trigonal LaZrPt2Ge2 (P-3m1, trigonal) was studied in HSE06 hybrid DFT, where its wavenumber of the lowest-lying optical phonon at the Brillouin zone centre (negative if imaginary) equals -85.81 cm^-1.

cubic LiTaOsPb (F-43m, cubic) was studied in PET-OMat-S+D3(BJ) (machine-learned potential), where its wavenumber of the lowest-lying optical phonon at the Brillouin zone centre (negative if imaginary) equals 140.2 cm^-1.

Within GGA-PBEsol, trigonal SrYZn2Ga2 (P-3m1, trigonal) is found to have a wavenumber of the lowest-lying optical phonon at the Brillouin zone centre (negative if imaginary) of 83.88 cm^-1, a 300 K lattice-scattering resistivity in the basal plane of 24.13 μΩ cm, a 300 K lattice-scattering resistivity along c of 47.45 μΩ cm, an electron-phonon coupling strength λ of 0.361 and an electronic mean free path ℓ at 300 K of 7.768 nm.

monoclinic RbK3Zn2As2H2 (Pm, monoclinic) ([001] axis strained uniaxially by -1.2%) was studied in r2SCAN meta-GGA, where its wavenumber of the lowest-lying optical phonon at the Brillouin zone centre (negative if imaginary) equals 49.48 cm^-1, its mean clamped-ion dielectric constant equals 5.180 and its static refractive index n(0) averaged over directions equals 2.276.